Calculated properties

a mean-field microkinetic model on r²SCAN+rVV10//rev-vdW-DF2 (worse than guessing on published processes) run on thermal Rh ALD on Rh(100) (Rh(COD)Cp/purge/O3/purge/H2/purge), doses: 10 Pa for 2 s then 100 Pa for 10 s then 100 Pa for 10 s, with 5 s purges, cod: 1,5-cyclooctadiene (remark: this model missed its lab check; the model has no sink for the precursor's carbon, so any that stays limits growth; no sign that the precursor is stable; saturation is unsure, as dense layers rebuild the surface) finished: highest temperature of the ALD window (scanned from 50 to 400 °C) = 400 °C
RPBE//rev-vdW-DF2 run on reaction Al(CH3)3(g) + 1/3 [CuCl]3(g) → Cu(s) + Al(CH3)2Cl(g) + CH3(g) (remark: this method missed its lab check, putting depositions too far uphill) finished: electronic reaction energy = 0.51 eV, reaction free energy with each gas at 1 bar (200 °C) = 0.02 eV, reaction free energy with each gas at 1 bar (300 °C) = -0.06 eV, reaction free energy with each gas at 1 bar (400 °C) = -0.15 eV